Calculated properties

r2SCAN predicts that CuB2O4 (P21/c) has a mean specific surface energy of the Wulff polyhedron of 0.60 J m-2, a Wulff area ratio A_{hkl}/A_total for the dominant form of 26 %, a flatness of the equilibrium crystal shape of 1.66, an elongation of the Wulff shape of 1.07, a particle sphericity from the Wulff construction of 0.88 and a ΔEf (5 nm particle) of -1.952 eV atom⁻¹.

r2SCAN gives monoclinic KCr₂₀S₃₂ (C2/m) a mean specific surface energy of the Wulff polyhedron of 0.17 J m-2, a Wulff area ratio A_{hkl}/A_total for the dominant form of 80 %, a flatness of the equilibrium crystal shape of 6.89 and an elongation of the Wulff shape of 1.48.